Computed values

La4S3 (Cmmm) / r2SCAN / ΔH_f -2.03 eV atom⁻¹
Er4C2O (R-3m, #166) / r2SCAN / ΔH_f -1.37 eV atom⁻¹